First-principles data

SnSiO4 [P21], fluorine-for-oxygen substitution (F_O) (site 3 of 8), substituted fraction x = 1/16
functional: PBEsol
remark: doubtful
net spin magnetic moment per cell: 0.113 Bohr magnetons
largest single-site spin moment (m_max): 0.009 Bohr magnetons

Al2GaF9 [Cmmm], oxygen-for-fluorine substitution (O_F) (site 4 of 4), substituted fraction x = 1/18
functional: PBEsol
net spin magnetic moment per cell: 1 Bohr magnetons
largest single-site spin moment (m_max): 0.718 Bohr magnetons

tetradymite-type Sb2SeTe2 [R-3m], titanium-for-antimony substitution (Ti_Sb), with 12.5% titanium
functional: PBE+D3(BJ)
net spin magnetic moment per cell: 0.922 Bohr magnetons
largest single-site spin moment (m_max): 0.680 Bohr magnetons

VHfO4 [P21], neutral oxygen-site vacancy (v_O) (site 1 of 4), 24-atom supercell
functional: r2SCAN
net spin magnetic moment per cell: 6 Bohr magnetons
largest single-site spin moment (m_max): 1.442 Bohr magnetons

Mg3InGaO6 [R3m], P substituting for O (site 3 of 6), 1 in 18
functional: PBE
net spin magnetic moment per cell: 1 Bohr magnetons
largest single-site spin moment (m_max): 0.630 Bohr magnetons

AlGa2As3 [P21], neutral antisite aluminum on the arsenic sublattice (Al_As) (next to 1 Al and 3 Ga), 24-atom supercell
functional: LDA
remark: doubtful
net spin magnetic moment per cell: 0.006 Bohr magnetons

Ga3In2N5 [R3m], tin-for-indium substitution (Sn_In) (site 1 of 2), with 25% tin
functional: PBEsol
remark: doubtful
net spin magnetic moment per cell: 0.102 Bohr magnetons
largest single-site spin moment (m_max): 0.013 Bohr magnetons

matlockite-type PbFBr, sulfur-for-bromine substitution (S_Br), substituted fraction x = 1/8
functional: vdW-DF
net spin magnetic moment per cell: 1 Bohr magnetons
largest single-site spin moment (m_max): 0.715 Bohr magnetons

NaLi3H4 [Pm-3m], Hg substituting for Na, 1 in 8
functional: RPBE
remark: doubtful: a missing or small moment may come from starting with too little spin, or none
net spin magnetic moment per cell: 0.000 Bohr magnetons
largest single-site spin moment (m_max): 0.000 Bohr magnetons

ZnBaAsF [P4/nmm], neutral zinc-site vacancy (V_Zn), 32-atom supercell
functional: PBE
remark: doubtful: the moment doesn't fit the electron count, so bands are partly filled on this k-mesh
net spin magnetic moment per cell: 0.667 Bohr magnetons
largest single-site spin moment (m_max): 0.132 Bohr magnetons

VMgLiO4 [Cmcm], neutral antisite magnesium on the vanadium sublattice (Mg_V), 28-atom supercell
functional: PBEsol
remark: doubtful
net spin magnetic moment per cell: 1.008 Bohr magnetons

Au6Cs4S5 [P31m], neutral gold-site vacancy (V_Au), 30-atom supercell
functional: PBE+D4
net spin magnetic moment per cell: 1 Bohr magnetons
largest single-site spin moment (m_max): 0.322 Bohr magnetons

YScSi2O7 [C2], Bi substituting for Si, 1 in 6
functional: r2SCAN
net spin magnetic moment per cell: 1 Bohr magnetons
largest single-site spin moment (m_max): 0.348 Bohr magnetons

Li2GeO3 [Cmc21], fluorine-for-oxygen substitution (F_O) (4-fold site), substituted fraction x = 1/18
functional: r2SCAN
net spin magnetic moment per cell: 1 Bohr magnetons
largest single-site spin moment (m_max): 0.137 Bohr magnetons

InCs6As3 [P21/m], mercury-for-indium substitution (Hg_In), substituted fraction x = 1/4
functional: PBE
net spin magnetic moment per cell: 1 Bohr magnetons
largest single-site spin moment (m_max): 0.146 Bohr magnetons

InVB2O6 [R-3], tin-for-vanadium substitution (Sn_V), substituted fraction x = 1/4
functional: PBE
net spin magnetic moment per cell: 7.001 Bohr magnetons
largest single-site spin moment (m_max): 2.113 Bohr magnetons

H12CrN4Cl2I [C2/m], neutral antisite nitrogen on the chlorine sublattice (N_Cl), 40-atom supercell
functional: PBEsol
net spin magnetic moment per cell: 4 Bohr magnetons

Al2Ga2InAs5 [Cm], neutral arsenic-site vacancy (V_As) (next to 1 Ga and 3 In), 30-atom supercell
functional: PBEsol+D3(BJ)
remark: doubtful
net spin magnetic moment per cell: 0.099 Bohr magnetons
largest single-site spin moment (m_max): 0.021 Bohr magnetons

α-SnS [Pnma], Ga substituting for Sn, 12.5% Ga
functional: LDA
remark: doubtful
net spin magnetic moment per cell: 0.317 Bohr magnetons
largest single-site spin moment (m_max): 0.156 Bohr magnetons

ZB InP, neutral phosphorus-site vacancy (V_P), 32-atom supercell
functional: r2SCAN+D4
remark: doubtful
net spin magnetic moment per cell: 0.333 Bohr magnetons
largest single-site spin moment (m_max): 0.015 Bohr magnetons

Na6O2BrCl [Fm-3m], neutral sodium-site vacancy (V_Na), 40-atom supercell
functional: PBE
net spin magnetic moment per cell: 0.995 Bohr magnetons
largest single-site spin moment (m_max): 0.377 Bohr magnetons

WSeTe [P63mc], vanadium-for-tungsten substitution, -1.5% biaxial strain in the (0001) plane, 1/8 doping
functional: r2SCAN+rVV10
remark: doubtful: the moment doesn't fit the electron count, so bands are partly filled on this k-mesh
net spin magnetic moment per cell: 0.643 Bohr magnetons
largest single-site spin moment (m_max): 0.441 Bohr magnetons

CaF2 [Fm-3m], La substituting for Ca, 1 in 8
functional: PBE+D4
net spin magnetic moment per cell: 0.926 Bohr magnetons
largest single-site spin moment (m_max): 0.819 Bohr magnetons

WTe2, bismuth-for-tungsten substitution (Bi_W) in a sheet, doped with 14.3% bismuth, biaxially strained in-plane by -0.75%
functional: HSE06
remark: doubtful
net spin magnetic moment per cell: 0.500 Bohr magnetons
largest single-site spin moment (m_max): 0.056 Bohr magnetons